r2SCAN+D3(BJ)-ATM predicts that the (110) surface of tetragonal Sc₅Ru₄In (space group P4/mmm) (d_slab = 4.5 Å) has a surface energy γ of 1.9 J m-2.

HSE predicts that orthorhombic SrCaAuSi₃ (space group Fmmm) has an electronic density of states near the Fermi level (within about 0.4 eV) of 0.144 states/eV per atom.

PET-OMat-S (machine-learned potential) gives monoclinic SrYCuSe₃ (space group P2₁/m) a compression modulus of 47 GPa.

r²SCAN predicts that Sb substituting for Te (10-fold site) in La2STe2 (space group Cmc21) (1 in 12) has a cell spin magnetic moment of 1 μB and a largest local spin magnetic moment μ_spin of 0.459 μB.

r²SCAN gives Fe replacing Cu (Fe_Cu) in cubic SrCu₄Sn (space group F-43m) (1 in every 16 substituted) a cell spin magnetic moment of 3 μB and a largest local spin magnetic moment μ_spin of 2.914 μB.

HSE predicts that a (110)-oriented film of MgPtIn (thickness ≈ 11 Å, Cd substituted for the outermost In) has an electron work function of 3.8 eV.

r²SCAN predicts that a (10-11) film of Nb6Ni7 (about 8 Å thick, with Zr for the outermost Nb) has an electron work function of 3.8 eV.

r²SCAN gives tetragonal HfTa₃ (space group P4/mmm) a V/N of 19 Å³/atom.

HSEsol gives Pd replacing Cu (Pd_Cu) in cubic IrRhCuSi (space group F-43m) (1 in every 8 substituted) an electronic density of states near the Fermi level (within about 0.4 eV) of 0.284 states/eV per atom.

GGA-PBEsol gives the (001) surface of tetragonal NbNi₂ (space group I4/mmm) (d_slab = 11.7 Å) an electron work function of 5.1 eV.

HSE gives the (110) surface of tetragonal Ni₂AuCu (space group P4mm) (d_slab = 5.7 Å) (remark: doubtful) an electron work function of 4.5 eV.

HSE gives a (010)-oriented film of TaPt₂Si₃ (~9 Å thick, indexed on the ordered crystal's axes) an electronic density of states near the Fermi level (within about 0.2 eV) of 0.293 states/eV per atom.

vdW-DF3-opt1 predicts that a neutral In vacancy (V_In) in trigonal SrInGeH (space group P3m1) (36 atoms/cell) has a calculated maximum gap around the Fermi energy of 0.310 eV and a calculated E_gap (HOMO-LUMO) of 0.000 eV.

rev-vdW-DF2 predicts that Sn substituting for Si in Zr2Rh3Si (space group R-3m) (1 in 4) has an electronic density of states near the Fermi level (within about 0.4 eV) of 0.719 states/eV per atom.

GGA-PBEsol gives cubic Mn₈Fe₃NiAs₄ (space group P-43m) (remark: doubtful) a density ρ of 8.839 g/cm³, a mean nearest-neighbour (NN) spacing of 2.436 Å, a unit-cell parameter a of 5.660 Å, a mean bond length at the Fe site for 8-fold coordination of 2.447 Å and a mean bond length at the Ni site for 8-fold coordination of 2.463 Å.

r²SCAN gives Bi substituting for Cd (site 3 of 4) in Cd4Zn2S3Te3 (space group P1) (1 in 8) an energy of substitution of 2.3 eV.

HSE predicts that a neutral S vacancy (V_S) in tetragonal Ag₂CdGeS₄ (space group I-42m) (32 atoms/cell) has a calculated maximum gap around the Fermi energy of 1.830 eV and a calculated E_gap (HOMO-LUMO) of 1.830 eV. When undoped Ag2CdGeS4 (orthorhombic, Pna2_1, Pna21) is measured, the band gap is 2.32 eV.

optB86b-vdW predicts that the (110) surface of tetragonal Y₃PdAg₂ (space group P4/mmm) (d_slab = 5.0 Å) has an electronic density of states near the Fermi level (within about 0.2 eV) of 0.994 states/eV per atom.

HSE12 predicts that the (001) surface of orthorhombic YAlO₃ (space group Pnma) (d_slab = 5.2 Å) has an ionization potential (IP) of 6.9 eV.

LDA gives neutral F in an interstitial position (Fᵢ) in scheelite-type BaWO₄ (supercell size: 24 atoms, reference: pure elements) (remark: doubtful: it includes the strain energy of another functional's geometry) a formation energy of -1.2 eV.

MS1 predicts that Ta replacing Zr (Ta_Zr) in rhombohedral SrLa₂ZrO₆ (space group R3) (1 in every 4 substituted) (remark: doubtful: it includes the strain energy of another functional's geometry) has an energy of substitution of 3.3 eV.

LDA predicts that the (101) surface of Sc4TiIr5 (space group P4/mmm) (12.2 Å film) has an electron work function of 3.0 eV.

optB88-vdW predicts that Ti replacing In (Ti_In) (site 2 of 2) in monoclinic InVO₄ (space group C2/m) (1 in every 4 substituted) has a cell spin magnetic moment of 0.999 μB and a largest local spin magnetic moment μ_spin of 0.719 μB.

HSE12 predicts that the (0001) surface of ScAl2Si2 (space group P-3m1) (6.2 Å film) has a calculated band gap of 0.0 eV.

GGA-PBEsol predicts that double perovskite Y₂CoMnO₆ has a V/N of 11 Å³/atom.

LDA gives a neutral Al-on-Pt antisite (Al_Pt) (4-fold site) in tetragonal Sr₂Pt₃PdAl₄ (space group P-4m2) (30 atoms/cell) an electronic density of states near the Fermi level (within about 0.4 eV) of 0.500 states/eV per atom.

SevenNet-0 (machine-learned potential) gives monoclinic LaCoC (space group P2₁/c) a formation energy from the elements of -0.3 eV/atom.

r²SCAN predicts that Sn replacing Bi (Sn_Bi) in orthorhombic AuBiOS (space group Cmme) (1 in every 8 substituted) has an energy of substitution of 0.2 eV.

PBEsol+SOC gives Ba replacing Cs (Ba_Cs) in tetragonal Cs₂AgCuBr₆ (space group I4/mmm) (dopant: Ba, 25%) (remark: doubtful) a cell spin magnetic moment of 0.004 μB and a largest local spin magnetic moment μ_spin of 0.002 μB.

GGA-PBEsol predicts that the (110) surface of tetragonal ordered NbW₀.₅Mo₀.₅ (space group P4/mmm) (d_slab = 4.5 Å) has a surface energy γ of 2.9 J m-2.

HSE gives a neutral As vacancy (V_As) in tetragonal YAsTe (space group P4/nmm) (48 atoms/cell) an electronic density of states near the Fermi level (within about 0.4 eV) of 0.284 states/eV per atom.

r²SCAN gives the (100) surface of orthorhombic Pt₂GeBi (space group Pbcm) (d_slab = 7.8 Å) an electron work function of 4.2 eV.